DFT results

aqueous-phase reaction of OH⁻ with the hydrogen-terminated Si10 cage that cleaves the SiH$_{2}$-Si bond at an edge site representing the (100) surface, associative attack at 1 molar etchant, with 3 more water molecules included explicitly
functional: PBE0-D3(BJ)/SMD//B3LYP-D4
remark: this method missed its lab check
Gibbs free energy change from the separated reactants to the product complex at 25 °C: -31.1 kJ mol⁻¹

Si(NH$_{2}$)$_{3}$-NHSiH$_{3}$ + HF reaction in water (Si–N bond breaking, silicon nitride cluster model), associative attack at 1 molar etchant, with 3 more water molecules included explicitly
functional: DLPNO-CCSD(T)/CBS//B3LYP-D4 plus ωB97M-V/SMD solvation
remark: this method missed its lab check
Gibbs free energy change from the separated reactants to the product complex at 25 °C: -77.8 kJ mol⁻¹